LiAuO2 (Cmcm) by revTPSS (remark: doubtful: it includes the strain energy of another functional's geometry) -> formation energy from the elements -0.71 eV atom⁻¹
TiHf3SSe7 (P3m1) by HSE06+D3(BJ) -> calculated bandgap energy 0.51 eV
cubic MnFeNiGa (F4̄3m) by HSE06 (remark: doubtful) -> formation energy from the elements -0.05 eV atom⁻¹
Ga4PNSb2 (Pmm2) by PBEsol -> min. optical phonon freq. at Γ (imag. as negative) 46.87 cm-1
cubic ZrW (Fd3̄m) by r²SCAN+SOC -> formation energy from the elements 0.18 eV atom⁻¹
rhombohedral InGa₄As₃Sb₂ (R3m) by LAK (remark: doubtful: it includes the strain energy of another functional's geometry) -> formation energy from the elements -0.35 eV atom⁻¹
tetragonal FeCo₂PdN (P4/mmm) by r²SCAN (remark: without LO-TO splitting) -> highest phonon wavenumber at q = 0 (without LO–TO splitting) 661 cm-1
tetragonal Ta₂NbNi (P4/mmm) by HSE06 -> min. optical phonon freq. at Γ (imag. as negative) 93.07 cm-1
BaCa3O4 (Cmmm) by DSH -> calculated Eg^dir 5.892 eV
cubic RbAu (Fm3̄m), on the lattice of CsAu by PBEsol -> calculated bandgap energy 2.26 eV
hexagonal Ti₂S (P6₃/mmc) by mBEEF -> formation energy from the elements -1.01 eV atom⁻¹
trigonal RbCdInBr₆ (P312) by PBEsol (remark: without LO-TO splitting) -> highest phonon wavenumber at q = 0 (without LO–TO splitting) 185 cm-1
Ti2N2O (Cmc21) by PBEsol -> formation energy from the elements -1.87 eV atom⁻¹
orthorhombic ZrNbB₄ (Pmma), 2 + 2 superlattice by TM -> mean density of states in a window of roughly ±0.4 eV centred on EF 0.263 states/eV per atom
LaYCN2O2 (P3m1), at 5 GPa by SevenNet-l3i5 (machine-learned potential) -> volume 14.9 Å³ per atom
tetragonal Rh₂IrAl₃ (P4/mmm) by PBEsol -> mean density of states in a window of roughly ±0.2 eV centred on EF 0.277 states/eV per atom, G_Hill 112.7 GPa, Hill-averaged Young's modulus 289.5 GPa, elastic tensor component C11 353.8 GPa, elastic tensor component C12 158.7 GPa, elastic tensor component C13 160.6 GPa
Y2InC (R-3m) by PBEsol -> incompressibility 71 GPa
rhombohedral CsYIn₂Br₆ (R3) by r²SCAN -> formation energy from the elements -1.68 eV atom⁻¹
orthorhombic Ta₂MoCN₂ (Ama2) by r²SCAN -> mass per unit volume 12.18 g cm⁻³, average nearest-neighbour interatomic distance 2.071 Å, lattice constant a 5.769 Å, cell parameter along the b axis 9.125 Å, c 5.158 Å, average nearest-neighbor distance at the 6-coordinate Mo site 2.162 Å
tetragonal MgAu₂Se₄ (I4₁/a) by HSE06 -> calculated bandgap energy 0.73 eV
tetragonal SmLa₂O₄Br (P4/mmm) by PBEsol -> volume 18.7 Å³ per atom
monoclinic ordered TiTe₀.₅Se₂.₅ (Pm) by r²SCAN+D3(BJ) -> average bond length from Se to its 3 closest atoms 2.594 Å, average bond length from Te to its 3 closest atoms 2.758 Å
Bi6O8S (R-3) by DD-r²SCANH -> calculated bandgap energy 3.18 eV
monoclinic K₂YBiSeS₃ (Pm) by PBEsol -> polycrystalline transverse sound velocity 2.443 km/s, Debye temperature from elastic wave velocities 270.4 K
trigonal HfV₃C₂N₂ (P3m1) by r²SCAN -> mean density of states in a window of roughly ±0.2 eV centred on EF 0.681 states/eV per atom
trigonal CdPbTeO₆ (P312) by BEEF-vdW -> volume 14.3 Å³ per atom
Sr2MnO2Cl2 (I4/mmm), +1.6% uniaxial strain along [001] by r²SCAN -> volume 18.9 Å³ per atom
Y6AlGaN2 (Fm-3m), +4.5% shear strain between [110] and [001] by HSE06 -> calculated bandgap energy 0.00 eV
tetragonal Cu₂InGaS₄ (I4̄2m) by r²SCAN+SOC -> me* 0.13 m₀
tetragonal AgCuIn₂Te₄ (I4̄2m), +2% biaxial strain in the (001) plane, other dimensions held by N12 (remark: without LO-TO splitting) -> highest phonon wavenumber at q = 0 (without LO–TO splitting) 161 cm-1
BaO (P42/mnm) by PBEsol0 -> calculated bandgap energy 3.53 eV; vs experiment: BaO (Fm-3m): band gap 3.9 eV
orthorhombic Cu₃VS₂Te₂ (Cmm2) by r²SCAN -> me* 1.42 m₀